## Ge dangling bond backed by two Si and one Ge near the interface of SiO₂ on relaxed Si₀.₅Ge₀.₅(001), 1.4 Å into the Si0.5Ge0.5 from interface 1, total charge 0, reaction: Ge• + H2 → Ge-H + H
LC-ωPBE results
remark: one path at one site in one model; the released atom ends up bonded, not free; an end point may not be fully relaxed; the same calculation in HSE06 missed its lab check
formation energy of the initial state from the neutral dangling bond and gas-phase H₂: 0.25 eV
transition-state energy relative to the isolated neutral dangling bond and gas-phase H₂: 1.51 eV
relative energy of the final state (zero: separated neutral dangling bond and H₂ gas molecule): 0.58 eV
reaction energy at infinite separation of reactants and products: 1.29 eV

## Si dangling bond (Si_2Ge≡Si•) near the interface between nitrided SiO₂ and Si₀.₇₅Ge₀.₂₅(110) strained to the Si lattice, 0.9 Å into the Si0.75Ge0.25 from interface 2, total charge 0, reaction: Si• + H2 → Si-H + H
HISS results
remark: one path at one site in one model; the released atom ends up bonded, not free; the same calculation in HSE06 missed its lab check
formation energy of the initial state from the neutral dangling bond and gas-phase H₂: 0.00 eV
transition-state energy relative to the isolated neutral dangling bond and gas-phase H₂: 1.17 eV
relative energy of the final state (zero: separated neutral dangling bond and H₂ gas molecule): 0.27 eV
reaction energy at infinite separation of reactants and products: 1.03 eV

## (Si2Ga)≡N• dangling bond near the Si₃N₄/polar Al₀.₂₅Ga₀.₇₅N interfaces, 1.1 Å into the amorphous Si3N4 from interface 1, the metal face, (0001), of Al0.25Ga0.75N against Si3N4, total charge 0, reaction: N• + H2 → N-H + H
hybrid DFT (HSE06) results
remark: one path at one site in one model; the released atom ends up bonded, not free; not checked against measurements
formation energy of the initial state from the neutral dangling bond and gas-phase H₂: 1.85 eV
transition-state energy relative to the isolated neutral dangling bond and gas-phase H₂: 2.03 eV
relative energy of the final state (zero: separated neutral dangling bond and H₂ gas molecule): -0.01 eV
reaction energy at infinite separation of reactants and products: 0.34 eV

## gallium dangling bond back-bonded to three nitrogen atoms near the interface of SiO₂ with the (1-100) surface of GaN, 0.7 Å into the GaN from interface 1, total charge 0, reaction: Ga• + H2 → Ga-H + H
DFT (r2SCAN) results
remark: one path at one site in one model; not checked against measurements
formation energy of the initial state from the neutral dangling bond and gas-phase H₂: 0.40 eV
reaction energy at infinite separation of reactants and products: 1.31 eV

## N dangling bond (back-bonded to two Ga and one Al) near the Al₂O₃/Al₀.₂₅Ga₀.₇₅N(0001) interface, 1.1 Å into the Al0.25Ga0.75N from interface 2, the N face, (000-1), of Al0.25Ga0.75N against Al2O3, total charge 0, reaction: N• + H2 → N-H + H
hybrid DFT (HSE06) results
remark: one path at one site in one model; the start was held apart, and is no minimum; not checked against measurements
formation energy of the initial state from the neutral dangling bond and gas-phase H₂: 0.85 eV

## a Ge dangling bond (backed by two Ge and one O) near the interface of GeO2 on Ge(001), 0.9 Å into the Ge from interface 1, total charge 0, reaction: Ge• + H2 → Ge-H + H
RPBE results
remark: one path at one site in one model; the released atom ends up bonded, not free; not checked against measurements
formation energy of the initial state from the neutral dangling bond and gas-phase H₂: 0.79 eV
transition-state energy relative to the isolated neutral dangling bond and gas-phase H₂: 2.24 eV
reaction energy at infinite separation of reactants and products: 1.94 eV

## unsaturated bond on a Si atom bonded to three other Si atoms, close to the interface of SiO₂ on Si(001), 0.7 Å into the Si from interface 2, total charge 0, reaction: Si• + H2 → Si-H + H
HISS results
remark: one path at one site in one model; the released atom ends up bonded, not free; an end point may not be fully relaxed; the same calculation in HSE06 missed its lab check
formation energy of the initial state from the neutral dangling bond and gas-phase H₂: 0.02 eV
reaction energy at infinite separation of reactants and products: 1.04 eV

## Si(001)/Si₂N₂O system, Si dangling bond (backed by three Si, a centre of the Pb family) near the interface, 0.8 Å into the Si from interface 1, total charge 0, reaction: Si• + H2 → Si-H + H
LC-ωPBE results
remark: one path at one site in one model; the released atom ends up bonded, not free; an end point may not be fully relaxed; the same calculation in HSE06 missed its lab check
formation energy of the initial state from the neutral dangling bond and gas-phase H₂: 0.42 eV
transition-state energy relative to the isolated neutral dangling bond and gas-phase H₂: 1.28 eV
reaction energy at infinite separation of reactants and products: 1.16 eV

## a Si dangling bond (backed by three Si) near the interface of HfO2 on Si(001), 0.7 Å into the Si from interface 2, the lower (001) face of Si against HfO2, total charge 0, reaction: Si• + H2 → Si-H + H
r²SCAN+rVV10 results
remark: one path at one site in one model; the released atom ends up bonded, not free; the same calculation in HSE06 missed its lab check
formation energy of the initial state from the neutral dangling bond and gas-phase H₂: -0.12 eV
transition-state energy relative to the isolated neutral dangling bond and gas-phase H₂: 0.79 eV
relative energy of the final state (zero: separated neutral dangling bond and H₂ gas molecule): -0.16 eV
reaction energy at infinite separation of reactants and products: 1.20 eV

## Si₂Ge≡Si• defect at a HfO₂/SiO₂ dielectric on Si₀.₅Ge₀.₅(001) pseudomorphic to Si, 0.6 Å into the Si0.5Ge0.5 from interface 4, the lower (001) face of Si0.5Ge0.5 against SiO2, total charge 0, reaction: Si• + H2 → Si-H + H
DFT (r2SCAN) results
remark: one path at one site in one model; the released atom ends up bonded, not free; the same calculation in HSE06 missed its lab check
formation energy of the initial state from the neutral dangling bond and gas-phase H₂: 0.28 eV
transition-state energy relative to the isolated neutral dangling bond and gas-phase H₂: 1.28 eV
reaction energy at infinite separation of reactants and products: 1.35 eV

## •C≡Si3 defect near the interface of SiO₂ on polar-face 4H-SiC in model 3, 0.8 Å into the 4H-SiC from interface 2, the C face, (000-1), of 4H-SiC against SiO2, total charge 0, reaction: C• + H2 → C-H + H
hybrid DFT (HSE06) results
remark: one path at one site in one model; this method missed its lab check
formation energy of the initial state from the neutral dangling bond and gas-phase H₂: 0.26 eV
transition-state energy relative to the isolated neutral dangling bond and gas-phase H₂: 0.85 eV
relative energy of the final state (zero: separated neutral dangling bond and H₂ gas molecule): 0.30 eV
reaction energy at infinite separation of reactants and products: 0.15 eV

## N-Ga3 dangling bond near the polar Al₀.₂₅Ga₀.₇₅N/SiO₂ interfaces, 0.9 Å into the Al0.25Ga0.75N from interface 2, the N face, (000-1), of Al0.25Ga0.75N against SiO2, total charge 0, reaction: N• + H2 → N-H + H
LC-ωPBE results
remark: one path at one site in one model; not checked against measurements
formation energy of the initial state from the neutral dangling bond and gas-phase H₂: 0.03 eV
relative energy of the final state (zero: separated neutral dangling bond and H₂ gas molecule): -0.49 eV
reaction energy at infinite separation of reactants and products: -0.53 eV